DFT results

HSE06 predicts that Pt8NiPd (space group P4/m) (biaxial ε∥ = -0.8%, (001) plane) has a calculated bandgap of 0.0 eV.
PBEsol+D3(BJ) predicts that NaLiRb2S2 (space group C2) has a calculated bandgap of 1.9 eV.